According to ωB97X-D3(BJ), gaseous SCl2 (name: sulfur dichloride) has a S–Cl distance (center to ligand) of 2.007 Å and a Cl–S–Cl interatomic angle of 103 degrees.